Simulation summary

We ran r2SCAN+rVV10 on Cs4CaSn3Se9 [R3] and found that its formation energy is -1.2 eV per atom. When Y4InSe3 [I4/mmm] is calculated with r2SCAN+rVV10, the formation energy is -1.7 eV per atom.